Calculated properties

Sc2Y2GaSb5 (R-3m) was studied in HISS, where its calculated band gap equals 0.00 eV.

Within N12-SX, MgHgSi2As4 (No. 5) is found to have a calculated band gap of 1.61 eV.

Within HSE06@PBE, HfSi2O6 (No. 21) is found to have a calculated band gap of 6.72 eV.

Cs2TiF2Br4 (C2/m) was studied in HSE06 hybrid DFT, where its calculated band gap equals 2.87 eV.